Crystal & Symmetry & Case & Theory & Remark & Result \\
\hline
Ti$_{3}$Pd$_{3}$Ge$_{2}$Si & - & (10$\bar{1}$0) slab, approximately 11 Å thick, indexed in the ordered unit cell, with Pt on the outermost Ge sites & hybrid DFT (HSE06) & - & magnetic moment 0.33 μB per atom \\
SrMg$_{5}$Bi$_{4}$ & P$\bar{3}$m1 & neutral Mg-on-Sr antisite defect (Mg$_\text{Sr}$), 40 atoms per supercell, pure elements as reference & PET-OMAD-S (machine-learned potential) & - & formation energy 2.09 eV \\
Sc$_{3}$Se$_{2}$S & Immm & (001)-oriented surface, 5.7 Å slab & MS-B86bl & - & calculated band gap 0.00 eV \\
Pt$_{4}$GeSi & P4/mmm & neutral Si vacancy (V$_\text{Si}$), 24 atoms per supercell, pure elements as reference & PET-MAD-S 1.6 (machine-learned potential) & - & formation energy 3.20 eV \\
Ti$_{3}$InN$_{2}$ & P6$_{3}$/mmc & neutral Ti-on-In antisite defect (Ti$_\text{In}$), 48 atoms per supercell, pure elements as reference & DFT (PBEsol) & - & formation energy 0.36 eV \\
Y2HfN3 & P-3m1 & (11-20) surface, 10.0 Å film & hybrid DFT (HSE06) & - & work function 2.88 eV \\
ZrTa$_{2}$Nb$_{3}$ & P4/mmm & (110)-oriented surface, 7.0 Å slab & HSEsol & doubtful: it includes the strain energy of another functional's geometry & surface energy 2.31 J/m² \\
VNi$_{2}$Ga & I4/mmm & - & DFT (PBEsol) & doubtful & lattice constant c 6.090 Å \\